Calculated properties

We ran r2SCAN on MgPd5Ag2 in I4/mmm and found that its resistivity–mean free path product along the worst axis is 18.3 ×10⁻¹⁶ Ω m².
We ran r2SCAN on Ni2RhS4 in P-1 and found that its resistivity–mean free path product along the worst axis is 91.7 ×10⁻¹⁶ Ω m².
When Co2Fe4GeSi in P-4m2 is calculated with r2SCAN, the resistivity–mean free path product along the worst axis is 9.45 ×10⁻¹⁶ Ω m² and the transport spin polarization is 81 %.
When CuNi4Zn in Cmmm is calculated with r2SCAN, the resistivity–mean free path product along the worst axis is 13.5 ×10⁻¹⁶ Ω m².